## Ba2Ge6Te7Se (Cm)
DFT (r2SCAN) results
remark: doubtful: it includes the strain energy of another functional's geometry
E_mix (ref. BaGe3Se4 and BaGe3Te4, both Pm): 14.18 meV atom⁻¹

## BaGe3TeSe3 (Cm)
hybrid DFT (HSE06) results
remark: doubtful: it includes the strain energy of another functional's geometry
E_mix (ref. BaGe3Se4 and BaGe3Te4, both Pm): 33.14 meV atom⁻¹